When YRhAl11 (C2/m) is calculated with DFT (r2SCAN), the mean Bader charge (Y) is 1.57 e, the mean Bader charge (Rh) is -4.07 e and the mean Bader charge (Al) is 0.23 e.

We ran r2SCAN+U on LiV3O3F7 (P1) and found that its mean Bader charge (Li) is 0.92 e, its mean Bader charge (V) is 2.29 e, its mean Bader charge (O) is -0.92 e and its mean Bader charge (F) is -0.72 e.

We ran DFT (r2SCAN) on La2ScRh4P3 (P-4m2) and found that its mean Bader charge (La) is 1.53 e, its mean Bader charge (Sc) is 1.50 e, its mean Bader charge (Rh) is -0.61 e and its mean Bader charge (P) is -0.70 e.

When SrLaGe3 (Cmcm) is calculated with DFT (r2SCAN), the mean Bader charge (Sr) is 1.28 e, the mean Bader charge (La) is 1.48 e and the mean Bader charge (Ge) is -0.92 e.

When RbAg2IBr6 (P1) is calculated with r2SCAN+rVV10, the mean Bader charge (Rb) is 0.86 e, the mean Bader charge (Ag) is 0.51 e, the mean Bader charge (I) is 0.73 e and the mean Bader charge (Br) is -0.44 e.

We ran r2SCAN+rVV10 on Au3SbS3 (P21/c) and found that its mean Bader charge (Au) is 0.16 e, its mean Bader charge (Sb) is 1.20 e and its mean Bader charge (S) is -0.56 e.

We ran DFT (r2SCAN) on ZrTi5Rh6 (Cmmm) and found that its mean Bader charge (Zr) is 1.59 e, its mean Bader charge (Ti) is 1.40 e and its mean Bader charge (Rh) is -1.43 e.

We ran DFT (r2SCAN) on ErTmO2Se (P21/m) and found that its mean Bader charge (Er) is 2.11 e, its mean Bader charge (Tm) is 2.11 e, its mean Bader charge (O) is -1.41 e and its mean Bader charge (Se) is -1.41 e.

We ran DFT (r2SCAN) on Ir2Zn11 (I-43m) and found that its mean Bader charge (Ir) is -1.25 e and its mean Bader charge (Zn) is 0.23 e.

We ran DFT (r2SCAN) on UCo4B4 (P42/nmc) and found that its mean Bader charge (U) is 1.71 e, its mean Bader charge (Co) is 0.03 e and its mean Bader charge (B) is -0.46 e.

When Na2Er2O(BO3)2 (P21/c) is calculated with DFT (r2SCAN), the mean Bader charge (Na) is 0.88 e, the mean Bader charge (Er) is 2.23 e, the mean Bader charge (B) is 2.39 e and the mean Bader charge (O) is -1.57 e.

We ran DFT (r2SCAN) on Zn2InGa9 (I41/amd) and found that its mean Bader charge (Zn) is -0.03 e, its mean Bader charge (In) is 0.35 e and its mean Bader charge (Ga) is -0.03 e.